First-principles data

When a Zn atom (bonded to 5 O; 2.50 Å from the defect) at interstitial H (charge -1; as H on metal; nearest metals In at 1.8 Å, Zn at 2.0 Å, Zn at 2.5 Å, Ga at 3.2 Å and Zn at 3.2 Å) in amorphous InGaZnO4 (cooled at 270 K/ps) is calculated with HSE06 on r²SCAN geometries (remark: such values missed their lab check; a learned potential made the glass; usually not the lowest form at this charge; includes a lasting rearrangement of the glass), the ⁶⁷Zn C_Q is 23.2 MHz.